DFT results

We ran HSE06 on Cu3 S2 Se1 in Cmcm and found that its theoretical band gap E$_g$ is 0.00 eV.

When C15H17FN2O2 in P-1 is calculated with HSE06, the theoretical band gap E$_g$ is 4.05 eV.

When Cr1 Fe1 Pd6 in P4/mmm is calculated with r2SCAN, the theoretical band gap E$_g$ is 0.00 eV.

We ran r2SCAN+rVV10 on Rb2LiAsI6 in I4 and found that its theoretical band gap E$_g$ is 2.19 eV.

We ran HSE06 on C$_8$H$_{24}$La$_2$O$_{20}$P$_4$ in P$\bar{1}$ and found that its theoretical band gap E$_g$ is 5.34 eV.

We ran HSE06 on Ba2 Ge1 Se2 Te2 in P2$_1$/m and found that its theoretical band gap E$_g$ is 1.55 eV.

We ran HSE06 on NaInGa2Br8 in P-3 and found that its theoretical band gap E$_g$ is 4.83 eV.

We ran HSE06 on C$_5$H$_8$N$_4$O$_4$ in Cc and found that its theoretical band gap E$_g$ is 4.92 eV.

When Ag2 Fe1 O6 Te1 in R$\bar{3}$ is calculated with HSE06, the theoretical band gap E$_g$ is 0.00 eV.

We ran r2SCAN+rVV10 on K1 O4 Tl2 V1 in Pmn2$_1$ and found that its theoretical band gap E$_g$ is 2.18 eV.

We ran HSE06 on Co1 F6 Fr1 V1 in C2/m and found that its theoretical band gap E$_g$ is 3.42 eV.

When C15H24N2O4 in P1 is calculated with r2SCAN+rVV10, the theoretical band gap E$_g$ is 4.30 eV.

When HfIrPdAl in F-43m is calculated with HSE06, the theoretical band gap E$_g$ is 0.00 eV.

When Mg1 Mn2 S4 in Imma is calculated with HSE06, the theoretical band gap E$_g$ is 0.73 eV.

When As2 Au1 Ba2 in C2/m is calculated with HSE06, the theoretical band gap E$_g$ is 0.00 eV.

When Ag1 Cu1 F6 Na2 in P2$_1$/c is calculated with HSE06, the theoretical band gap E$_g$ is 1.28 eV.

We ran HSE06 on Ca2 N8 Si5 in P2$_1$ and found that its theoretical band gap E$_g$ is 4.55 eV. In the lab, Ca2 N8 Si5 (monoclinic, Cc) shows an optical gap of 4.44 eV.

We ran r2SCAN on Au5 Ca8 Pd1 in I$\bar{4}$ and found that its theoretical band gap E$_g$ is 0.00 eV.

When C20H20N2O6 in P-1 is calculated with HSE06, the theoretical band gap E$_g$ is 2.87 eV.

When Cu1 La1 Ni1 Zn1 in R3m is calculated with r2SCAN, the theoretical band gap E$_g$ is 0.00 eV.

When Mg2 Sn1 Ti1 in P4/mmm is calculated with r2SCAN, the theoretical band gap E$_g$ is 0.00 eV.

When F6 N1 O2 Ta1 in Cmmm is calculated with HSE06, the theoretical band gap E$_g$ is 6.06 eV.

When Ag1 Cu7 in P4/mmm is calculated with r2SCAN, the theoretical band gap E$_g$ is 0.00 eV.

When ordered W$_{0.5}$Mo$_{0.5}$Pd$_2$ in P4/mmm is calculated with r2SCAN, the theoretical band gap E$_g$ is 0.00 eV.